DFT results

Formula; Symmetry; Case; Theory; Remark; Result
Fe3Ni2; C2/m; (001) surface, 16.5 Å film; WC; -; vacuum work function 4.37 eV
(100)-oriented GePd₂Si surface; Pmn2₁, orthorhombic; 3.4 Å thick layer; DFT-r2SCAN; doubtful: it includes the strain energy of another functional's geometry; E_surf 1.18 J/m^2
In₄SSeTe₂; Pm, monoclinic; -; PBE+D3(BJ); -; average interlayer spacing 8.379 Å
rock-salt RbI; Fm-3m; Br substituting for I, 1 in 16; DFT-PBE; -; substitution energy E_sub -0.40 eV